Compound & Space group & Theory & Result & measured \\
\hline
lead selenide (PbSe) & No. 63 & r2SCAN+rVV10 shifted to the HSE06 gap & refractive index n$_{a}$ at 589 nm 5.12; refractive index at 589 nm for light polarized along b 4.54; RI at 589 nm (along c) 5.27 & PbSe (Fm-3m): refractive index 4.59 (at 3000 nm, average of several specimens, reflection), refractive index 4.65 (at 1240 nm) \\
ordered PbI$_{1.5}$Br$_{0.5}$ & No. 186 & r2SCAN shifted to the HSE06 gap+SOC & real part of the refractive index at 589 nm with the electric field perpendicular to c 2.91; RI at 589 nm (along c) 2.70 & - \\
BaPb$_{4}$Cl$_{10}$ & No. 166 & r2SCAN+rVV10 shifted to the HSE06 gap & real part of the refractive index at 589 nm with the electric field perpendicular to c 2.07; RI at 589 nm (along c) 2.08 & - \\
NaInBr$_{3}$ & No. 146 & r2SCAN+rVV10 shifted to the HSE06 gap & real part of the refractive index at 589 nm with the electric field perpendicular to c 2.13; RI at 589 nm (along c) 2.14 & - \\
cheremnykhite (Pb$_{3}$Zn$_{3}$V$_{2}$TeO$_{14}$) & - & r2SCAN shifted to the HSE06 gap & real part of the refractive index at 589 nm with the electric field perpendicular to c 2.09; RI at 589 nm (along c) 2.10 & Pb3Zn3V2TeO14 (cheremnykhite): refractive index 1.986 (at 589 nm, least principal value) \\
Cs3LaI6 & P42/m & r2SCAN shifted to the HSE06 gap+SOC & real part of the refractive index at 589 nm with the electric field perpendicular to c 1.96; RI at 589 nm (along c) 1.94 & - \\
C23H13Cl2NO & P-1 & r2SCAN+rVV10 shifted to the HSE06 gap & index of refraction at 589 nm along a principal axis tilted 34° from b 1.64; real part of the refractive index at 589 nm with the electric field 10° off the a axis 2.31; principal index of refraction at λ = 589 nm with vibration direction 37° from c 4.05 & - \\
Sr2EuSbO6 & P21/c & r2SCAN shifted to the HSE06 gap & refractive index n for 589 nm light polarised almost normal to the a–b plane 1.85; real part of the refractive index at 589 nm with the electric field 4° off the a axis 1.86; refractive index at 589 nm for light polarized along b 1.87 & - \\